RPBE on r2SCAN geometries predicts that substitutional palladium on the silicon site (PdSi) in titanium silicon carbide (space group P63/mmc) (remark: not checked against measurements) has a defect formation energy of dissolved Pd, chemical potentials fixed by bulk Pd and bulk Si of 0.44 eV. HISS predicts that substitutional Cl on the O site in amorphous Ga-Zn-O (Ga:Zn = 1:1) (remark: a learned potential made the glass; not checked against measurements; some of its traps are shallow in r2SCAN, and may ionise in a larger cell) has a site-to-site variation (standard deviation) of the +1/-1 defect level of 0.20 eV. transition-state theory on r2SCAN+rVV10 gives the reaction Si-O + NH3 → Si-NH2 + H-O of one molecule with one Si-O bond in SiOₓ (amorphous, x = 1.5, cell formula Si44O66) (one selected typical bond of 1.62 Å, first shell of 3 O and 1 Si around the attacked Si and 2 Si around the departing O, whose bond angle is 150°) (remark: not checked against measurements; the glass is a bond-switching model; no tunnelling or back reaction) a base-10 logarithm of the ZPE-inclusive rate prefactor in s⁻¹ at 25 °C of 11.7, a common logarithm of the rate constant in s⁻¹ at T = 400 °C, given a molecule neighboring the bond of -7.2, a log10(r/s⁻¹) for the per-bond rate r at 400 °C and an equilibrium gas pressure of 1 bar of -9.6, a base-10 logarithm of the ZPE-inclusive rate prefactor in s⁻¹ at 400 °C of 10.9, a common logarithm of the rate constant in s⁻¹ at T = 900 °C, given a molecule neighboring the bond of 0.3 and a log10(r/s⁻¹) for the per-bond rate r at 900 °C and an equilibrium gas pressure of 1 bar of -3.4. LAK on r2SCAN geometries gives an O atom (bonded to 2 Ga and 1 Zn; 3.79 Å from the defect) at an O vacancy (charge +2; the missing O was bonded to 1 In, 1 Ga and 1 Zn; nearest metals Zn at 2.5 Å, In at 2.8 Å, Ga at 2.9 Å, Ga at 3.2 Å and Zn at 3.3 Å) in a-In–Ga–Zn–O with cation ratio In:Ga:Zn = 1:2:1 (remark: such values missed their lab check; a learned potential made the glass) a ¹⁷O quadrupolar coupling constant C_Q of 5.04 MHz. r²SCAN predicts that a free-standing [100] nanowire (d = 0.61 nm) of rhodium silicide (space group Pnma) (wire stoichiometry Rh6Si6, 12 atoms in the 1D unit cell) (remark: this method missed its lab check on elements' work functions; magnetic here, unlike the bulk, perhaps spuriously) has a work function of 4.65 eV. r²SCAN gives a tin–phosphorus defect pair (SnIn–PIn) in indium phosphide (charge +1, Cs symmetry, local vibrational mode: the 5th highest of 11, mostly of atoms other than the defect's P, in a phonon gap) a highest proportion of the mode's vibrational kinetic energy localised on any one of the 3 P neighbours 2.26 Å from the P of the defect of 0.39, a proportion of the mode's vibrational kinetic energy localised on one P neighbour 2.26 Å from the P of the defect (2nd highest of 3 such neighbours) of 0.23 and a mode kinetic energy fraction on the 3rd largest contributor of the 3 P neighbours 2.26 Å from the defect's P of 0.19. DD-PBE0 on HSE06 geometries gives a vacancy–lanthanum defect pair (VO–LaHf) in HZO (space group Pc) (polar orthorhombic phase, Hf and Zr in alternate (001) planes, charge 0, spin 1/2, on the O site with 2 Hf and 1 Zr at a mean 2.11 Å, about C1 symmetry, nucleus: Hf with 6 O at 2.03 to 2.22 Å, 3.6 Å from the atom with the most spin) (remark: the isotropic part lacks core polarization) a Hf-177 isotropic HFCC of 54.2 MHz and a ¹⁷⁷Hf dipolar HFC A_dip (A∥ = A_iso + 2A_dip) of 8.32 MHz. r2SCAN on r2SCAN+rVV10 geometries gives a C atom (in C7H9; bonded to H and 2 C, and to Ir of the surface; C-C 1.44 to 1.48 Å, C-surface Ir 2.19 Å; one of 3 alike) of the adsorbed product of the step Ru(EtCp)2 → Ru(EtCp)* + EtCp* on clean Ir(111) (surface coverage 0.98 nm⁻²) (remark: the product may have lower forms) a Bader charge on C in the ground state of -0.10 e, a Bader charge of C with the core hole (hole charge included) of -1.15 e, a Bader electrons gained by the adsorbate upon core-hole creation (overestimates the charge transfer) of 0.91 and a full span of initial-state C 1s XPS shifts within the set of like atoms (highest − lowest) of 0.06 eV. r2SCAN+rVV10 gives the ligand transfer O* + NbF5 → O-NbF4* + F*, which hands F to a top Sn atom (originally bonded to 5 O) on bare rutile SnO2(110) (1.29 nm² cell) (remark: not checked against measurements; sensitive to the slab's thickness; the ligand ends on another atom) an energy of the product relative to the separated reactants of -3.10 eV. binary-encounter-Bethe (BEB) theory on G0W0 levels//ωB97X-D3(BJ) gives gaseous SeMe(NiPr2) (name: (diisopropylamido)(methyl)selenium) (remark: not checked against measurements) a total ionisation cross section σ_ion for 10 eV electrons of 0.826 Å², a total ionisation cross section σ_ion for 12 eV electrons of 1.81 Å², a total ionisation cross section σ_ion for 15 eV electrons of 4.78 Å², a total ionisation cross section σ_ion for 20 eV electrons of 11.2 Å², a total ionisation cross section σ_ion for 30 eV electrons of 20.3 Å² and a total ionisation cross section σ_ion for 50 eV electrons of 27.2 Å². r2SCAN on r2SCAN+rVV10 geometries predicts that reacted C2H6 (split into C2H5 (on Si) and H (on N)) on bare β-Si3N4(0001) (coverage 0.67 per nm²) (remark: the surface is metastable, as it has a lower form; other products may be lower) has an adsorbate-induced vacuum level shift relative to the adsorbate-free surface of -0.25 eV. r2SCAN+rVV10//rev-vdW-DF2 gives the reaction Ni(Me-amd)2* → Ni(CH3NC(CH3)NCH2)(Me-amd)* + H* on Al/Ni-terminated NiAl(110) precovered with 12.2 Al per nm² (1.64 nm² cell, Me-amd: N,N'-dimethylacetamidinate) (remark: the same calculation in rev-vdW-DF2 missed its lab check on clean surfaces' barriers; the surface itself rearranges; the clean surface was searched harder than the layer; it binds differently on the clean surface) a ΔE_TS relative to the clean surface (gas-phase reference for both) of -0.64 eV. r2SCAN on r2SCAN+rVV10 geometries predicts that 2H-phase MoS2 (P63/mmc) with 1% Sb-for-S substitution (dopant concentration 3.7×10²⁰ cm⁻³) (periodically doped bulk layered solid, neutral dopants, cell held at the pristine r2SCAN+rVV10 size and shape, no spin-orbit interaction) (remark: not checked against measurements) has an E_V − E_F (undoped host with the same number of holes in jellium) of 0.240 eV. r2SCAN on HSE06 geometries gives Y on C's site in C (space group Fd-3m) (charge +2, spin 3/2, about C3v symmetry, nucleus: C with 3 C at 1.50 Å and 1 Y at 2.05 Å, 3.13 Å from the atom with the most spin) (remark: the ground state is unsure; in a test radical the isotropic part was over 25% off the all-electron value) an A_iso(¹³C) of 4.33 MHz and a dipolar ¹³C hyperfine coupling constant T (A∥ = a_iso + 2T) of 4.31 MHz. HSE06 gives a vacancy–zirconium defect pair (VO–ZrLa) in hexagonal lanthanum oxide (global-minimum configuration found for each charge state) (remark: not checked against measurements) a change in formation energy per unit tensile biaxial strain in the (001) plane for charge state +3 with the Fermi level at the valence band maximum of 151 meV/%, a dE_f/dε for uniaxial stress ∥ [100] (ε > 0 in tension, q = +3, E_F = E_VBM, min. over orientations) of 24 meV/% and a strain coefficient of the formation energy (tension positive) for uniaxial loading along [100] with free lateral relaxation, most positive over orientations, charge +3, Fermi level at E_V of 29 meV/%. TASK on r2SCAN geometries gives InSb (F-43m) with Te on 1.56% of the Sb sites (2.3×10²⁰ cm⁻³) (periodic array of neutral dopants, at the undoped r2SCAN+rVV10 lattice, no spin-orbit coupling) (remark: not checked against measurements) a folding-corrected band slope dE/dk at the Fermi surface relative to the undoped band's of 0.99, a Bloch character of the unfolded band at the Fermi energy of 98 %, a Te contribution to the band at the Fermi level of 1.6 % and a projected weight of the undoped band on the atom to be replaced, at the Fermi surface of 0.8 %. r2SCAN+rVV10//rev-vdW-DF2 gives MoBr adsorbed on Si-terminated Mo3Si(110) precovered with 8.9 O per nm² (surface cell area 1.35 nm²) (remark: the same calculation in rev-vdW-DF2 missed its lab check on clean surfaces; the surface itself rearranges; the layer rearranges into a lower form than its reference) a formation energy with Mo(s), HBr(g) and H2(g) as reference states of -0.80 eV and an adsorption energy relative to that on the clean surface (positive = destabilized) of 0.15 eV. RPBE on r2SCAN+rVV10 geometries gives a shorted capacitor of monoclinic (P21/c) HfO2 (001) between Ru(0001) electrodes (8 cation planes thick, clamped to the polar phase's lattice, twofold axis a along the polar phase's long axis, hcp Ru strained to fit the film, abrupt single-domain model) (remark: not checked against measurements; the electrode is strained by up to 6.4%) an energy relative to the same capacitor with the film in the polar phase of -83 meV per formula unit and a part of the energy relative to the polar capacitor that comes from the two interfaces and the field of -0.06 J m⁻². HSE06 gives interstitial Si near the interface of SiO2 on Si(001) (model 3) (d = 2.3 Å into a-SiO2 (interface 1), coordination 2 O + 2 Si for charge +2 and 3 Si for charge -2) (remark: one site in one model; its depth differs with its charge; this method missed its lab check) a Fermi-contact term A_iso for Si-29, atom of highest spin density, q = -1 of -56.3 MHz. BEEF-vdW on rev-vdW-DF2 geometries predicts that an ordered monolayer of the sulfonic acid C12H26O3S (R-SO3H → RSO3* + ½ H2, R = dodecyl) on clean Al(111) (molecules packed at 4.15 per nm², 2 to a cell) (remark: not checked against measurements; a thicker slab binds a little more weakly) has a monolayer formation energy per molecule from the uncoated substrate and the vapor (negative values favorable) of -2.69 eV. PBEsol on r2SCAN geometries gives migration of the gallium interstitial in niobium diboride (space group P6/mmm) (remark: not checked against measurements) an activation energy for migration in three dimensions of 3.73 eV, a highest saddle-point energy along the Ga diffusion path relative to bulk Ga of 12.08 eV, a true interstitial energy above the ground-state configuration on a host lattice site of 3.45 eV and a migration barrier for purely interstitial diffusion, without occupying a host lattice site of 0.27 eV. HSE06 gives O vacancy in amorphous In–Al–O with a cation ratio In:Al of 2:1 (average over sites) (remark: a learned potential made the glass; not checked against measurements; the RPA puts such levels lower in energy; leaves out sites that trap nothing, so probably too deep for the whole film; some of its traps are shallow in r2SCAN, and may ionise in a larger cell) a (2+/0) thermodynamic transition level below the conduction band edge of -0.23 eV, a (+2/0) charge transition level below the conduction band minimum, after any downhill hop in each charge state of -0.30 eV and an ε(+2/0) below the CBM, with both charge states at the same site of 0.12 eV. RPBE predicts that diffusion of the pair of substitutional As and a vacancy on Si sites along the Σ5 (310)[001] symmetric tilt grain boundary in fluorite NiSi2 (remark: not checked against measurements) has an E_segr vs the same defect in bulk NiSi2 (<0 = bound) of -0.42 eV. binary-encounter-Bethe (BEB) theory on G0W0 levels//ωB97X-D3(BJ) gives gaseous PEt (name: ethylphosphorus) (remark: this method missed its lab check) a peak total electron-impact ionisation cross-section of 10.0 Å².